Calculated properties

Formula  Space group  Theory  Result
Cs3OI  P63/mmc  r2SCAN+rVV10  density 4.62 g/cm3; energy above the convex hull of competing phases -63 meV/atom; cohesive energy (E_coh) 2.83 eV per atom
NaTlCr2Cl6  R3  r2SCAN+rVV10  density 3.94 g/cm3; cohesive energy (E_coh) 3.41 eV per atom; electronic DOS g(EF) 0.149 per eV per atom
TaMn4Co10Ge5  I4/m  DFT-r2SCAN  density 9.41 g/cm3; energy above the convex hull of competing phases 54 meV/atom; cohesive energy (E_coh) 4.61 eV per atom; electronic DOS g(EF) 0.20 per eV per atom
KTeO3  Fm-3m  r2SCAN+rVV10  density 5.30 g/cm3; cohesive energy (E_coh) 3.81 eV per atom